Calculations on a (100)-oriented CaGa2SiN4 surface (space group No. 121) (12.3 Å thick film) with r2SCAN yield an electron affinity of 4.77 eV. Calculations on a 2D slab of ordered W0.5Mo0.5S0.5Se1.5 (space group No. 26) (3 layers thick) with rVV10 (remark: doubtful) yield an electron affinity of 4.73 eV. Calculations on the (010) surface of LaSbP2 (space group Cm) (7.9 Å film) with r2SCAN yield an electron affinity of 4.37 eV. Calculations on a (100)-oriented ordered PbSe0.4Te0.6 surface (space group No. 71) (8.9 Å thick film) with r2SCAN (remark: doubtful: the cells may differ in a second way, such as a distortion that only some of them made, so their differences needn't come from the stated change) yield an electron affinity of 3.64 eV.